With r²SCAN+rVV10, we obtain for a randomly substituted solid solution of ZnSnAsP in I-42d an E_mix of 4.2 meV/atom, an interaction parameter Ω of 0.033 eV per shared site, a mass density of 5.10 g/cm³ and an excess volume relative to Vegard's law of -0.1 %.

With r²SCAN+rVV10, we obtain for a randomly substituted solid solution of GeS0.75Se1.25 in I-42d an E_mix of 5.3 meV/atom, an interaction parameter Ω of 0.034 eV per shared site, a mass density of 4.21 g/cm³ and an excess volume relative to Vegard's law of 0.5 %.

Calculations on a randomly substituted solid solution of Y0.267Sc0.733Se in Fm-3m with r²SCAN yield an E_mix of 13.2 meV/atom, an interaction parameter Ω of 0.135 eV per shared site, a mass density of 5.28 g/cm³ and an excess volume relative to Vegard's law of 0.4 %.

With r²SCAN, we obtain for a random alloy of Nb0.25Gd0.75B2 in P6/mmm an E_mix of -5.8 meV/atom, an interaction parameter Ω of -0.093 eV per shared site, a net spin magnetization of 1.80 Bohr magnetons per atom, a mass density of 7.83 g/cm³ and an excess volume relative to Vegard's law of -0.7 %.

Calculations on a randomly substituted solid solution of CdTe0.375S0.625 in P63mc with r²SCAN+rVV10 yield an E_mix of 27.9 meV/atom, an interaction parameter Ω of 0.238 eV per shared site, a mass density of 5.30 g/cm³ and an excess volume relative to Vegard's law of -0.5 %.

Calculations on a randomly substituted solid solution of Zr5Si1.5Ir1.5 in P63/mcm with r²SCAN yield an E_mix of 60.7 meV/atom, an interaction parameter Ω of 0.647 eV per shared site, a net spin magnetization of 0.00 Bohr magnetons per atom, a mass density of 8.39 g/cm³ and an excess volume relative to Vegard's law of 0.8 %.

With r²SCAN+rVV10, we obtain for a randomly substituted solid solution of Mg0.743Cd0.257Se in F-43m an E_mix of 1.2 meV/atom, an interaction parameter Ω of 0.012 eV per shared site, a mass density of 3.93 g/cm³ and an excess volume relative to Vegard's law of -0.1 %.

With r²SCAN, we obtain for a randomly substituted solid solution of Sc0.25Ga0.75TaO4 in P2/c an E_mix of 7.0 meV/atom, an interaction parameter Ω of 0.225 eV per shared site, a mass density of 7.86 g/cm³ and an excess volume relative to Vegard's law of 0.0 %.

With r²SCAN+rVV10, we obtain for a randomly substituted solid solution of Zr0.65Hf0.35Se3 in P21/m an E_mix of 0.0 meV/atom, an interaction parameter Ω of 0.001 eV per shared site, a mass density of 6.22 g/cm³ and an excess volume relative to Vegard's law of 0.1 %.

With r²SCAN, we obtain for a randomly substituted solid solution of Cr0.881Mo0.119Si2 in P6222 an E_mix of 10.5 meV/atom, an interaction parameter Ω of 0.302 eV per shared site, a mass density of 5.32 g/cm³ and an excess volume relative to Vegard's law of 0.3 %.

With r²SCAN, we obtain for a random alloy of ZnS0.933O0.067 in P63mc an E_mix of 21.5 meV/atom, an interaction parameter Ω of 0.692 eV per shared site, a mass density of 4.22 g/cm³ and an excess volume relative to Vegard's law of -0.1 %.

With r²SCAN, we obtain for a randomly substituted solid solution of CuFe0.75B0.25S2 in I-42d an E_mix of 13.6 meV/atom, an interaction parameter Ω of 0.289 eV per shared site, a mass density of 4.22 g/cm³ and an excess volume relative to Vegard's law of 0.0 %.

Calculations on a randomly substituted solid solution of Nb0.375Zr0.625O2 in P21/c with r²SCAN yield an E_mix of 21.9 meV/atom, an interaction parameter Ω of 0.281 eV per shared site, a mass density of 5.95 g/cm³ and an excess volume relative to Vegard's law of 0.6 %.

With r²SCAN+rVV10, we obtain for a randomly substituted solid solution of Si0.033Mo0.967Te2 in P63/mmc an E_mix of 17.3 meV/atom, an interaction parameter Ω of 1.606 eV per shared site, a mass density of 7.50 g/cm³ and an excess volume relative to Vegard's law of 0.2 %.

Calculations on a randomly substituted solid solution of S0.133Te0.867 in P3121 with r²SCAN+rVV10 yield an E_mix of 19.7 meV/atom, an interaction parameter Ω of 0.170 eV per shared site, a mass density of 5.79 g/cm³ and an excess volume relative to Vegard's law of 0.0 %.

With r²SCAN, we obtain for a randomly substituted solid solution of V3Ge0.5Ga0.5 in Pm-3n an E_mix of 2.5 meV/atom, an interaction parameter Ω of 0.040 eV per shared site, a mass density of 6.82 g/cm³ and an excess volume relative to Vegard's law of 0.1 %.

With r²SCAN, we obtain for a random alloy of YN0.733S0.267 in Fm-3m an E_mix of 65.7 meV/atom, an interaction parameter Ω of 0.672 eV per shared site, a mass density of 5.47 g/cm³ and an excess volume relative to Vegard's law of 0.7 %.

With r²SCAN+rVV10, we obtain for a randomly substituted solid solution of Mg0.378Ge0.622Te in R3m an E_mix of 28.6 meV/atom, an interaction parameter Ω of 0.243 eV per shared site, a mass density of 5.68 g/cm³ and an excess volume relative to Vegard's law of -0.5 %.

Calculations on a random alloy of Ti0.625Zr0.375O2 in Pbca with r²SCAN yield an E_mix of 22.6 meV/atom, an interaction parameter Ω of 0.289 eV per shared site, a mass density of 4.56 g/cm³ and an excess volume relative to Vegard's law of 0.1 %.

With r²SCAN, we obtain for a randomly substituted solid solution of CuRh0.5Ga0.5O2 in R-3m an E_mix of -9.9 meV/atom, an interaction parameter Ω of -0.159 eV per shared site, a mass density of 6.68 g/cm³ and an excess volume relative to Vegard's law of 0.1 %.

With r²SCAN, we obtain for a randomly substituted solid solution of Fe0.5Co0.5Al in Pm-3m an E_mix of 18.6 meV/atom, an interaction parameter Ω of 0.149 eV per shared site, a mass density of 5.98 g/cm³ and an excess volume relative to Vegard's law of -2.5 %.

Calculations on a randomly substituted solid solution of Rh0.083Sb1.917Se3 in Pnma with r²SCAN+rVV10 yield an E_mix of 5.9 meV/atom, an interaction parameter Ω of 0.372 eV per shared site, a mass density of 5.79 g/cm³ and an excess volume relative to Vegard's law of 0.0 %.

Calculations on a randomly substituted solid solution of W2.5Cr2.5Si3 in I4/mcm with r²SCAN yield an E_mix of 6.2 meV/atom, an interaction parameter Ω of 0.039 eV per shared site, a mass density of 10.41 g/cm³ and an excess volume relative to Vegard's law of 1.7 %.

With r²SCAN, we obtain for a randomly substituted solid solution of Mn0.5V0.5B2 in P6/mmm an E_mix of 32.3 meV/atom, an interaction parameter Ω of 0.388 eV per shared site, a mass density of 5.26 g/cm³ and an excess volume relative to Vegard's law of 0.5 %.

Calculations on a randomly substituted solid solution of Sc0.75Mn0.25IrSi in Pnma with r²SCAN yield an E_mix of 17.7 meV/atom, an interaction parameter Ω of 0.283 eV per shared site, a mass density of 9.55 g/cm³ and an excess volume relative to Vegard's law of 0.3 %.

Calculations on a random alloy of Ge0.5Sn0.5S in Pnma with r²SCAN+rVV10 yield an E_mix of 6.7 meV/atom, an interaction parameter Ω of 0.054 eV per shared site, a mass density of 4.63 g/cm³ and an excess volume relative to Vegard's law of 0.6 %.

With r²SCAN, we obtain for a randomly substituted solid solution of Ba2V1.5As0.5O7 in P-1 an E_mix of -1.3 meV/atom, an interaction parameter Ω of -0.039 eV per shared site, a mass density of 4.59 g/cm³ and an excess volume relative to Vegard's law of 0.0 %.

Calculations on a randomly substituted solid solution of V3Ge0.75Al0.25 in Pm-3n with r²SCAN yield an E_mix of 1.6 meV/atom, an interaction parameter Ω of 0.035 eV per shared site, a net spin magnetization of 0.00 Bohr magnetons per atom, a mass density of 6.57 g/cm³ and an excess volume relative to Vegard's law of 0.2 %.

Calculations on a randomly substituted solid solution of LaCuPdSi2 in I4/mmm with r²SCAN yield an E_mix of -2.1 meV/atom, an interaction parameter Ω of -0.021 eV per shared site, a mass density of 6.85 g/cm³ and an excess volume relative to Vegard's law of 0.3 %.

With r²SCAN, we obtain for a randomly substituted solid solution of Hf0.75Ti0.25B2 in P6/mmm an E_mix of 17.7 meV/atom, an interaction parameter Ω of 0.283 eV per shared site, a mass density of 9.68 g/cm³ and an excess volume relative to Vegard's law of 0.5 %.

Calculations on a randomly substituted solid solution of Ba3V0.5As1.5O8 in R-3m with r²SCAN yield an E_mix of -0.5 meV/atom, an interaction parameter Ω of -0.018 eV per shared site, a mass density of 5.47 g/cm³ and an excess volume relative to Vegard's law of 0.0 %.

Calculations on a random alloy of Ni2Si0.25Ge0.75O4 in Fd-3m with r²SCAN+U yield an E_mix of 1.4 meV/atom, an interaction parameter Ω of 0.052 eV per shared site, a net spin magnetization of 0.00 Bohr magnetons per atom, a mass density of 5.86 g/cm³ and an excess volume relative to Vegard's law of 0.0 %.